We ran r2SCAN on PuGa<sub>2</sub> in P6/mmm, #191 and found that its ε<sub>2</sub> at 0.5 eV excluding the intraband (Drude) term is 23, its ε<sub>2</sub> at 0.75 eV excluding the intraband (Drude) term is 22, its ε<sub>2</sub> at 1 eV excluding the intraband (Drude) term is 19, its ε<sub>2</sub> at 1.25 eV excluding the intraband (Drude) term is 21, its ε<sub>2</sub> at 1.5 eV excluding the intraband (Drude) term is 21 and its ε<sub>2</sub> at 2 eV excluding the intraband (Drude) term is 13. When CaY2Sc in R3m is calculated with r2SCAN, the unscreened Drude ħω_p is 1.91 eV, the lowest unscreened intraband plasma energy over electric-field directions is 1.86 eV, the lowest plasmon energy is 11.31 eV, the localized surface plasmon resonance quality factor −ε<sub>1</sub>/ε<sub>2</sub> at 633 nm is 0.30, the opaque-surface solar absorptance α<sub>sol</sub> is 43 % and the luminous transmittance of a 10 nm thick film is 32 %. We ran r2SCAN on Mn4Co5Ga in P4/mmm and found that its magnetic moment per atom is 0.00 Bohr magnetons per atom. We ran HSE06 on Ba10Bi4O3 in I4/mmm and found that its calculated VBM–CBM gap is 0.00 eV. We ran r2SCAN on VFe<sub>2</sub> in I4/mmm, #139 and found that its mean atomic volume is 12.3 Å³/atom. When GeP2Se6 in R3 is calculated with r²SCAN+rVV10, the bulk modulus B<sub>0</sub> is 24 GPa. When Zn2Mn3O8 in Pmn21 is calculated with r²SCAN+U, the enthalpy of formation is -1.84 eV per atom. When Hf<sub>4</sub>PdZn<sub>3</sub> in P4/mmm, #123 is calculated with r2SCAN, the electronic density of states at the Fermi level N(E<sub>F</sub>) is 0.51 per eV per atom. We ran r2SCAN on Ru<sub>3</sub>Pt<sub>2</sub> in C2/m, #12 and found that its optical dielectric constant (real part, 633 nm) is -30 and its ε<sub>2</sub> at 633 nm is 44. When Ce2NBr in P63/mmc is calculated with r2SCAN, the magnetic moment per atom is 0.00 Bohr magnetons per atom. We ran r2SCAN on YPdGa2 in Cmcm and found that its electronic density of states at the Fermi level N(E<sub>F</sub>) is 0.38 per eV per atom. We ran r²SCAN+rVV10 on Rb<sub>2</sub>KAu<sub>3</sub>As<sub>2</sub> in R-3m, #166 and found that its mean atomic volume is 28.8 Å³/atom. When La<sub>4</sub>Ir in I4<sub>1</sub>/amd, #141 is calculated with r2SCAN, the bulk modulus B<sub>0</sub> is 36 GPa. We ran r2SCAN on Ta<sub>4</sub>NiRh in I422, #97 and found that its absolute value of the nuclear quadrupole coupling constant of nickel is 5.01 MHz, its highest-frequency Ni NQR line is 2.50 MHz, its EFG V<sub>zz</sub> (Rh) is -1.56 ×10²¹ V/m² and its (V<sub>xx</sub> − V<sub>yy</sub>)/V<sub>zz</sub> at the Rh site is 0.00. We ran r²SCAN+U on LiAgCoCl<sub>6</sub> in C2/c, #15 and found that its EFG V<sub>zz</sub> (Co) is 8.49 ×10²¹ V/m², its (V<sub>xx</sub> − V<sub>yy</sub>)/V<sub>zz</sub> at the Co site is 0.28, its absolute value of the nuclear quadrupole coupling constant of cobalt is 86.2 MHz and its highest-frequency Co NQR line is 18.3 MHz. We ran r2SCAN on ThOSe in P4/nmm, #129 and found that its Se 4p PDOS per atom integrated over occupied states is 4.5 and its mean energy of the filled selenium 4p states measured from the valence band edge is -1.99 eV. When Er<sub>5</sub>Si<sub>3</sub> in P6<sub>3</sub>/mcm, #193 is calculated with r2SCAN, the wavelength at the reflectance minimum is 520 nm and the R<sub>min</sub> at the reflectivity dip is 45 %. We ran r2SCAN on Mg<sub>3</sub>Ag<sub>2</sub>Au<sub>2</sub> in C2/m, #12 and found that its ε<sub>2</sub> at 0.5 eV excluding the intraband (Drude) term is 52, its ε<sub>2</sub> at 0.75 eV excluding the intraband (Drude) term is 44, its ε<sub>2</sub> at 1 eV excluding the intraband (Drude) term is 30, its ε<sub>2</sub> at 1.25 eV excluding the intraband (Drude) term is 14, its ε<sub>2</sub> at 1.5 eV excluding the intraband (Drude) term is 9.9 and its ε<sub>2</sub> at 2 eV excluding the intraband (Drude) term is 11. When AuIr(SO<sub>4</sub>)<sub>2</sub> in C2/m, #12 is calculated with r2SCAN, the O 2p PDOS per atom integrated over occupied states is 4.7 and the mean energy of the filled oxygen 2p states measured from the valence band edge is -5.37 eV. We ran r²SCAN+rVV10 on Na<sub>3</sub>Ag<sub>3</sub>MgBr<sub>8</sub> in R-3m, #166 and found that its EFG V<sub>zz</sub> (Na) is -0.155 ×10²¹ V/m², its (V<sub>xx</sub> − V<sub>yy</sub>)/V<sub>zz</sub> at the Na site is 0.69, its absolute value of the nuclear quadrupole coupling constant of sodium is 0.390 MHz, its highest-frequency Na NQR line is 0.210 MHz, its EFG V<sub>zz</sub> (Ag) is 1.04 ×10²¹ V/m² and its (V<sub>xx</sub> − V<sub>yy</sub>)/V<sub>zz</sub> at the Ag site is 0.45. We ran r²SCAN+U on Li<sub>2</sub>MnHfO<sub>4</sub> in I-4m2, #119 and found that its VB1–VB2 splitting in the spin channel of the VBM is 0.62 eV. When Ta2Ru5SiB2 in P4/mbm is calculated with r2SCAN, the ε<sub>2</sub> at 3 eV excluding the intraband (Drude) term is 21 and the ε<sub>2</sub> at 5 eV excluding the intraband (Drude) term is 15. We ran r2SCAN on Th<sub>2</sub>ZrB<sub>6</sub>C<sub>3</sub> in P6/mmm, #191 and found that its B 2p PDOS per atom integrated over occupied states is 2.4, its occupied B 2p band center relative to the Fermi level is -4.97 eV, its C 2p PDOS per atom integrated over occupied states is 3.2 and its occupied C 2p band center relative to the Fermi level is -4.83 eV. We ran r²SCAN+U on RbSrCrO<sub>4</sub> in P2<sub>1</sub>/m, #11 and found that its Curie–Weiss temperature is 2.6 K. When K<sub>2</sub>PdF<sub>5</sub> in P4/mmm, #123 is calculated with r²SCAN shifted to the HSE06 gap, the refractive index extrapolated to infinite wavelength is 1.83, the clamped-ion dielectric permittivity ε(∞) is 3.35, the refractive index at a wavelength of 589 nm is 2.13, the Δn (long-wavelength limit) is 0.773, the double refraction for 589 nm light is 1.392 and the photon energy hν at the 1 per micron onset of direct absorption is 2.82 eV. We ran r2SCAN on Rh<sub>5</sub>Zn<sub>4</sub>Ge in P4/mmm, #123 and found that its Rh 4d PDOS per atom integrated over occupied states is 8.7, its occupied Rh 4d band center relative to the Fermi level is -2.33 eV, its Zn 3d PDOS per atom integrated over occupied states is 10, its occupied Zn 3d band center relative to the Fermi level is -6.86 eV, its Ge 4s PDOS per atom integrated over occupied states is 1.3 and its occupied Ge 4s band center relative to the Fermi level is -10.15 eV. When YSc<sub>2</sub>ZrN<sub>4</sub> in P2/m, #10 is calculated with r2SCAN, the optical reflectivity R at 450 nm is 23 %, the optical reflectivity R at 550 nm is 12 %, the optical reflectivity R at 633 nm is 3 % and the optical reflectivity R at 650 nm is 2 %. We ran r2SCAN on Y2Ir4GaGe3 in P-4m2 and found that its mean Bader basin volume V<sub>Bader</sub> of Y is 15.0 Å3, its mean Bader basin volume V<sub>Bader</sub> of Ir is 22.6 Å3, its mean Bader basin volume V<sub>Bader</sub> of Ga is 13.0 Å3 and its mean Bader basin volume V<sub>Bader</sub> of Ge is 14.5 Å3. We ran r²SCAN+rVV10 on CsAgMgBr4 in P21/m and found that its conduction-band effective mass is 0.36 m_0. We ran r2SCAN on Y<sub>2</sub>TaPt<sub>9</sub> in P4/mmm, #123 (remark: metallic, and in good metals electrons carry most of the heat) and found that its ratio of bulk modulus to shear modulus is 2.30, its longitudinal wave velocity is 4.35 km/s, its speed of sound (transverse waves) is 2.28 km/s, its average elastic wave velocity v<sub>m</sub> is 2.55 km/s, its θ<sub>D</sub> is 297 K and its minimum lattice thermal conductivity κ<sub>min</sub> is 0.76 W m-1 K-1. When PaSeCl<sub>2</sub> in P2<sub>1</sub>/m, #11 is calculated with r²SCAN+rVV10 shifted to the HSE06 gap, the real part of the refractive index at 589 nm with the electric field 35° off the a axis is 2.00, the n (λ = 589 nm, E at 4° to b) is 2.15 and the refractive index n for 589 nm light polarised at 37° to the c axis is 2.16. When ordered PtTe<sub>1.5</sub>Se<sub>0.5</sub> in C2/m, #12 is calculated with r²SCAN+rVV10, the width of the hyperbolic region is 0.00 eV and the average interband contribution to Im(ε) in the 800–2500 nm range is 35.